DFT results

binary-encounter-Bethe (BEB) theory on Hartree-Fock orbitals with an ωB97M-V threshold gives gaseous GeMe2F (name: fluorodimethylgermanium) (remark: not checked against measurements) a k_iz (Maxwellian, T_e = 2 eV) of 3.1e-16 m³/s, a k_iz (Maxwellian, T_e = 3 eV) of 2e-15 m³/s, a k_iz (Maxwellian, T_e = 5 eV) of 1.2e-14 m³/s and a k_iz (Maxwellian, T_e = 10 eV) of 6.3e-14 m³/s.
transition-state theory on optB88-vdW//r²SCAN+rVV10 gives the reaction O-H* + Hf(OtBu)4 → O-Hf(OtBu)3* + tBuOH (Hf(OtBu)4 = tetrakis(tert-butoxo)hafnium) on amorphous WO3 with 4.1 OH per nm² (a model of tungsten's native oxide) (1.46 nm² cell, gas at 10 Pa) (remark: not checked against measurements; an upper limit; one patch of a glass that a learned potential made) an E_a,des of the gaseous product at 250 °C (Arrhenius) of 1.30 eV and a decadic logarithm of the rate constant for release of the gaseous product from the surface in s⁻¹ at 250 °C of 6.3.
transition-state theory on rev-vdW-DF2//r²SCAN+rVV10 gives the reaction [CH3S]* + Hf(NMe2)4 → NMe2* + [CH3S]Hf(NMe2)3 (Hf(NMe2)4 = tetrakis(dimethylamido)hafnium) at a full inhibitor layer of methanethiol (bound by MeSH → CH3S* + ½ H2; 6.1 per nm²) on bare Cu(111) surface (supercell area 1.48 nm², p_gas = 10 Pa) (remark: not checked against measurements; a lower path may exist; an unconfirmed saddle; with estimated vibrations) a log k (base 10, k in s⁻¹) for the surface reaction from the adsorbed state at 250 °C of -13.6.
PBEsol ΔSCF on HSE06 geometries predicts that a Si atom (bonded to 3 O at 1.61 to 1.64 Å and 1 Si at 2.31 Å; 1.5 Å from the defect's centre; 2.1 Å into the amorphous SiO2 from the interface) at an O vacancy (charge 0; 2.5 Å into the amorphous SiO2 from the interface) in a stack of Si(110)–SiO2 interface (remark: atoms' shifts narrowly missed their lab check; one small model of the interface; the frozen core made Si's shifts 12% too large in test molecules; includes this model's interface dipole) has a Si 2p binding energy shift with respect to the average in the interior of defect-free silicon of 2.34 eV, a Si 2p ΔBE (initial-state part, ref. mean BE inside the Si without the defect) of 0.74 eV and a screening contribution to the Si 2p binding-energy shift with respect to the average inside the silicon without the defect of 1.60 eV.
DFT-r2SCAN gives Ge on Ga's site next to Li on Ga's site in wurtzite GaN in P63mc (charge -1, Cs symmetry, local vibrational mode: the 5th highest of 8, mainly a stretch of N-Li, in a phonon gap) a mode kinetic energy fraction on N at 2.08 Å from the defect's Li of 0.49, a KE(defect Li)/KE(mode) of 0.35, a fractional contribution to the mode kinetic energy from a N atom in the neighbourhood of the defect of 0.03 and an inclination to the c axis of the motion of the lithium atom in the defect of 74 degrees.
CCSD(T)//ωB97X-D3(BJ) gives gaseous In(SH)2 (name: bis(sulfanyl)indium) (remark: not checked against measurements) a first vertical ionization energy of 8.01 eV, an IP_ad of 7.18 eV, an electron affinity at the fixed neutral geometry of 2.15 eV, an adiabatic electron affinity EA_ad of 2.69 eV and a vertical detachment energy (VDE) of the anion of 3.03 eV.
LAK + Boltzmann transport with a constant relaxation time gives GaHf5Sn3 in P6_3/mcm (after r2SCAN structural relaxation) (remark: the same calculation in r2SCAN missed its lab check on Hall coefficients for a constant mean free path; so anisotropic that a polycrystal's value can lie far from the mean) an ordinary Hall coefficient R_0 at 295 K in a weak field parallel to a (negative for electron-like carriers) of 0.010 ×10⁻¹⁰ m³/C, an ordinary Hall resistivity per unit field ρ_H/B at 295 K for weak B along c (negative for electron-like conduction) of -2.95 ×10⁻¹⁰ m³/C and an orientation-averaged normal Hall coefficient at 295 K (low field, negative for n-type conduction) of -0.975 ×10⁻¹⁰ m³/C.
DFT-r2SCAN gives Ru in P6_3/mmc (under uniaxial compression along [10-10], all other stress components relaxed) (remark: past the first instability in r2SCAN) a true stress in compression at 11% strain of 65.9 GPa, a true stress in compression at 12% strain of 67.1 GPa, a true stress in compression at 12.2% strain of 66.7 GPa, a true stress in compression at 12.5% strain of 64.6 GPa and a true stress in compression at 12.8% strain of 64.5 GPa.
DFT-PBEsol predicts that the band of the symmetric Si-C stretch of CH3 bonded to Si (mixed with the motion of the slab's own bonds; one mode per cell) at the reacting site before the step O-H* + O-SiMe2(NMe2)* → (O)2SiMe2* + HNMe2 (earlier: SiMe2(NMe2)2 binds at O-H and loses NMe2 as HNMe2) on amorphous SiO2 slab bearing 4.1 OH per square nanometer of surface (A_cell = 1.5 nm²) (remark: one small patch, and a learned potential made the glass) has a bond length averaged over the stretching bonds of 1.857 angstrom.
r²SCAN+rVV10//rev-vdW-DF2 gives Al(C2H5)3F* → Al(C2H5)3* + F* on Al/Ir-terminated IrAl(110) (remark: this method puts whole depositions too far uphill; a bond is so stretched that an adsorbate may be little more than its pieces) a reaction energy at infinite separation of the adsorbed species of 0.93 eV.
transition-state theory on HSE06-D3(BJ)//r²SCAN+rVV10 gives the reaction SiH2Cl2(g) → SiHCl2* + H* (dissociative adsorption; SiHCl2 goes to the Ge rest atom and H to the Ge adatom) at an adatom and the nearest rest atom (bare Ge and bare Ge) on clean Ge(111)-2x2, adatom model (lateral cell area of 1.66 nm²) (remark: r2SCAN+rVV10 missed its lab check on barriers) a base-10 logarithm of the per-site rate (s⁻¹, per free site) of barrier crossing from the gas at 1 Torr and 300 °C of -0.1, a base-10 logarithm of the per-site rate (s⁻¹, per free site) of barrier crossing from the gas at 1 Torr and 400 °C of 0.1, a base-10 logarithm of the per-site rate (s⁻¹, per free site) of barrier crossing from the gas at 1 Torr and 500 °C of 0.2, a base-10 logarithm of the rate constant (s⁻¹) at 300 °C, with the adsorbed state as the initial state of 6.0, a base-10 logarithm of the rate constant (s⁻¹) at 400 °C, with the adsorbed state as the initial state of 6.8 and a base-10 logarithm of the rate constant (s⁻¹) at 500 °C, with the adsorbed state as the initial state of 7.4.
harmonic transition-state theory on r²SCAN+rVV10//rev-vdW-DF2 predicts that the reaction Ni(cyclo[C(CHCH3)CHCHCHCH])(EtCp)* → Ni(EtCp)* + cyclo[C(CHCH3)CHCHCHCH]* on Si-terminated NiSi2(111) (remark: the same calculation in rev-vdW-DF2 missed its lab check on barriers) has a base-10 logarithm of the forward reaction rate constant in s⁻¹ at 200 °C of 12.2, a base-10 logarithm of the forward reaction rate constant in s⁻¹ at 300 °C of 12.3, a base-10 logarithm of the forward reaction rate constant in s⁻¹ at 400 °C of 12.4 and a log10(k_rev/s⁻¹) at 300 °C, per site at unit coverages of -4.3.
r²SCAN+rVV10 predicts that erbium-doped tetragonal Hf0.5Zr0.5O2 (space group P42/nmc) with Er on 12.5% of its cation sites and compensating vacancies on 3.12% of its O sites (fully relaxed, single Hf14Zr14Er4O62 SQS) has an effective coordination number around O of 3.5 and a mean bond length of oxygen atoms of 2.164 angstrom.
r²SCAN with semicore states gives an O atom (bonded to 2 Ga and 1 Zn at 1.80 to 2.03 Å) in amorphous 1:3:2 indium-gallium-zinc oxide (sample 4, generated by quenching, no defect introduced) (remark: such values missed their lab check; a learned potential made the glass) a ¹⁷O QCC (C_Q) of 6.11 MHz.
rev-vdW-DF2 gives CH3CO adsorbed on the (100) facet of RuAl with Al as the terminating layer a closest C(ads)–Al(surf) contact of 2.07 angstrom, a closest O(ads)–Al(surf) contact of 1.94 angstrom, an intra-adsorbate C–H bond length of 1.10 angstrom, an intramolecular C–C bond length of the adsorbed species of 1.50 angstrom and an intra-adsorbate C–O bond length of 1.29 angstrom.
r²SCAN ΔSCF on HSE06 geometries gives an Al atom (bonded to 1 H at 1.62 Å and 3 O at 1.73 to 1.82 Å; bonded to the added H; 4.6 Å into the amorphous Al2O3 from the interface) at interstitial H (charge -1; 5.4 Å into the amorphous Al2O3 from the interface) in a stack of bilayer of a-Al2O3 on top of a-SiO2 (remark: atoms' shifts narrowly missed their lab check; one small model of the interface; includes a wider rearrangement of the stack; atoms move off their sites; the frozen core made Al's shifts 12% off in test molecules) an Al 2p chemical shift from the average binding energy in the bulk-like region of the amorphous Al2O3 in the absence of the defect of -0.93 eV.
DD-PBE0 on HSE06 geometries predicts that N on O's site next to Sn on Ga's site in InGaZnO4 in P2/m (Ga and Zn ordered in rows, charge +1, spin 1/2, on the O site with 2 Ga and 2 Zn at a mean 2.03 Å, about C1 symmetry, nucleus: O with 2 Ga at 1.88 to 2.23 Å and 2 Zn at 1.95 to 1.99 Å, 2.72 Å from the atom with the most spin) has an isotropic ¹⁷O HFCC of -17.8 MHz, an axial component of the ¹⁷O hyperfine tensor, (A∥ − A_iso)/2 of -8.23 MHz, a ¹⁷O nuclear quadrupole coupling e²Qq/h of 3.01 MHz and a spin-up minus spin-down electron count in the atom's Voronoi cell of 0.045 electrons.
LC-ωPBE-D3(BJ)/SMD//B3LYP-D4 gives the aqueous cleavage of the Ga-O bond of Ga(OH)2(H2O)-OSn(OH)3 (a cluster model of an oxide of In, Ga, Zn or Sn, such as IGZO or ITO) by HF with H3O⁺ (3 further explicit waters, etchant at 1 mol/L, its parts already together, a path on which the metal first binds the new group) (remark: this method missed its lab check; includes the metal's uptake of water; the metal may hold too few waters; forms with a further bridge, which can be much lower, were left out) a ΔG_RC relative to isolated reactants (T = 25 °C) of -50.7 kJ/mol, a ΔG at 25 °C from the separated reactants to the first transition state (Ga–F bond formation with hydrogen transfer) of -34.0 kJ/mol, a ΔG of the intermediate vs. separated reactants (bond intact, new ligand other than H2O on the metal, 25 °C) of -78.6 kJ/mol, a free energy of the second transition state (Ga–O bond breaking) relative to the isolated reactants at 25 °C of -52.6 kJ/mol and a G_rel of the product complex (25 °C, reference: infinitely separated reactants) of -70.5 kJ/mol.
HSE06 on r²SCAN geometries predicts that an O atom (neighbours Zn at 1.94 Å (which has 3 O), Zn at 2.01 Å (5 O), Zn at 2.01 Å (4 O), Zn at 2.06 Å (4 O); 2.79 Å from the defect) at an O vacancy (charge +1; the missing O was bonded to 4 Zn; nearest metals Zn at 1.8 Å, Zn at 1.9 Å, Zn at 2.4 Å, Zn at 3.0 Å and Zn at 3.1 Å) in Ga-Zn-O in the amorphous phase (Ga:Zn at. ratio 1:5) (remark: not checked against measurements; a learned potential made the glass; this form is never the stable one in HSE06) has an isotropic ¹⁷O hyperfine constant a_iso of -41.8 MHz, a principal value of A(¹⁷O) with the smallest magnitude of -32.9 MHz, a ¹⁷O hyperfine tensor eigenvalue of second-largest magnitude of -33.3 MHz and a ¹⁷O hyperfine principal value (largest in magnitude) of -59.3 MHz.
TASK gives a Ga vacancy near the interface of Al2O3 on GaN(0001) (GaN (0001) Ga-face against Al2O3, interface 1, 3.4 Å into GaN, site bonded to 4 N) (remark: one site in one model; the defect moves or rebonds away from this site; includes a wider rearrangement of the stack; not converged with the cell's size; the same calculation in HSE06 missed its lab check) a thermodynamic charge transition level ε(+3/+2) referenced to the GaN valence band maximum of 0.94 eV and a thermodynamic charge transition level ε(+2/-3) referenced to the GaN valence band maximum of 1.29 eV.
r²SCAN + T-matrix and Boltzmann transport predicts that niobium on the carbon site in 4H-CSi in P6_3mc (4H lattice with 1·10²⁰ cm⁻³ Nb_C(k) centers, off-site geometry, +2 charge state, 1 unpaired electron each, ignoring phonon scattering by electrons and holes, average over x, y and z) (remark: this method missed its lab check on dopants that give free carriers; the defect's scattering is probably a little low; leaves out scattering by the defect's spin or reorientation) has a reduction in lattice thermal conductivity at room temperature of 69 % and an additional thermal resistivity at room temperature of 5.1 m K/kW.
transition-state theory on r²SCAN+rVV10 predicts that the reaction Si-C + H2 → Si-H + H-C of one molecule with one Si-C bond in organosilicate glass (SiCOH) with 25% of its bridges as Si-CH2-Si (Si32C16O48H32 model) (for one 1.86 Å Si–C bond selected for low transition-state energy, attacked Si coordinated by 1 O and 3 C, leaving C by 2 H and 2 Si, at 99°, 107° and 132° to the breaking bond) (remark: not checked against measurements; the glass is a bond-switching model; other bonds change too; no tunnelling or back reaction) has a log₁₀ A (pre-exponential factor A in s⁻¹, with zero-point correction, 900 °C) of 11.7.
HISS predicts that V_In with added H near the a-HfO2/a-In2O3 interface (at a depth of 3.0 Å in amorphous In2O3 from interface 1) (remark: one site in one model; includes a wider rearrangement of the stack; not checked against measurements) has a binding energy E_b referenced to an isolated H atom, positive for a bound state, with the defect charge unchanged at +1 of 4.05 eV, a binding energy E_b referenced to an isolated H atom, positive for a bound state, with the defect charge unchanged at 0 of 4.95 eV, a binding energy E_b referenced to an isolated H atom, positive for a bound state, with the defect charge unchanged at -1 of 5.44 eV, a binding energy E_b referenced to an isolated H atom, positive for a bound state, with the defect charge unchanged at -2 of 6.94 eV, an energy released on binding a free H atom, with the Fermi level at the valence-band maximum of amorphous In2O3 of 6.58 eV and a dissociation energy for release of a free H atom, E_F at midgap of a-In2O3 of 4.70 eV.
RPBE//rev-vdW-DF2 gives the reaction Mo((CH3)3CN)* → MoN* + CH3C(CH3)CH3* on Mo/N-terminated β-Mo2N(001) (remark: this method puts whole depositions too far uphill; the program warned about an electronic state) a reaction energy at infinite separation of the adsorbed species of 0.27 eV.
B2GP-PLYP-D3(BJ)//ωB97X-D3(BJ) gives the gas-phase dissociation CCl3Br → CCl3 + Br (remark: not checked against measurements) a 0 K bond dissociation energy of 2.19 eV.
ωB97X-D3(BJ) predicts that the gas-phase reaction Hf(CH3O)(MeCp)2(CH3) + SiH3NHSiH3 → Hf(N(SiH3)2)(CH3O)(MeCp)(CH3) + MeCpH (second reactant: a molecular model of an imide bridge; surface modeled: silicon nitride; MeCpH: 1-methylcyclopentadiene) has a length of the reacting Hf–C bond in the first reactant of 2.50 angstrom, a Hf-C Mayer BO (reacting bond, reactant 1) of 1.63, a Hirshfeld charge of Hf in the first reactant of 0.56 e, a bond distance d(H–N) (reactant 2, reacting bond) of 1.01 angstrom and a Mayer bond index for the H-N bond that reacts in the second reactant of 0.91.
ωB97M(2) with measured sublimation enthalpies and rev-vdW-DF2's formation energy of the solid gives the reaction Ta(N(CH3)2)5(g) + 3 AlH3(N(CH3)3)(g) → Al3Ta(s) + 3 N(CH3)3(g) + 5 CH3NCH2(g) + 7 H2(g) (remark: the same calculation in ωB97M-V missed its lab check) a Δ_rH(298 K) of 5.97 eV.
PBEsol (partly with r²SCAN force constants) + T-matrix and Boltzmann transport predicts that phosphorus on the tin site in rutile O2Sn (charge state +1, free-carrier scattering neglected, defect concentration 1 × 10²⁰ cm⁻³, directionally averaged) (remark: the same calculation in r2SCAN missed its lab check on dopants that give free carriers; the defect's scattering is probably a little low) has a k_L (T = 300 K, boundary scattering length 20 nm) of 9.00 W m-1 K-1, a k_L (T = 300 K, boundary scattering length 100 nm) of 15.7 W m-1 K-1 and a k_L (T = 300 K, boundary scattering length 1000 nm) of 23.7 W m-1 K-1.
harmonic transition-state theory on RPBE//rev-vdW-DF2 predicts that the elementary step *AlF + *H → *Al + *HF over Mo(321) has a log10 of the forward reaction rate per site in s⁻¹ at unit coverages and 200 °C of -10.3, a log10 of the forward reaction rate per site in s⁻¹ at unit coverages and 300 °C of -6.2, a log10 of the forward reaction rate per site in s⁻¹ at unit coverages and 400 °C of -3.3 and a log10(k_rev/s⁻¹) at 300 °C, per site at unit coverages of 11.7.
r²SCAN+rVV10 predicts that the reaction Ga (adatom) + Si (top layer) → Ga (top layer) + Si (adatom) (incorporation of an adatom) on clean Si(001)-2×1 with −3.0% in-plane biaxial strain (lateral cell area of 2.22 nm²) (remark: not checked against measurements) has an incorporation energy (negative if favorable) of 0.17 eV.
r²SCAN with half a core hole gives an O atom (neighbours In at 1.99 Å (which has 5 O), In at 2.04 Å (6 O), In at 2.11 Å (6 O)) in amorphous In-Ga-Zn oxide (In:Ga:Zn = 5:1:3) (defect-free, quenched sample 4, 1 eV broadening, energy scale calibrated to ZnO's measured peak) (remark: not checked against measurements; a learned potential made the glass) a peak absorption cross section at the oxygen K edge (1st peak out of 3) of 0.79 Mb, a σ_abs at O K-edge peak 2 of 3 of 0.99 Mb and an O K-edge absorption cross section at the 3rd of 3 peaks of 0.47 Mb.
r²SCAN + harmonic transition-state theory gives an As dangling bond (backed by one As, one Ga and one In) near the interface of Al2O3 on As-terminated In0.5Ga0.5As(001) (1.4 Å into the In0.5Ga0.5As from interface 2, the lower As-terminated (001) face of In0.5Ga0.5As against Al2O3, total charge +1, reaction: As-H + H in a bond of the channel → bare As + H2) (remark: one path at one site in one model; the bonds that change differ from those named; more than one step, with one saddle converged; the products have a lower arrangement; only H's modes are counted, with one too many at the saddle; no tunnelling; not checked against measurements) a hydrogen/deuterium rate ratio of the back reaction at 125 °C of 1.8 and a hydrogen/deuterium rate ratio of the back reaction at 400 °C of 1.4.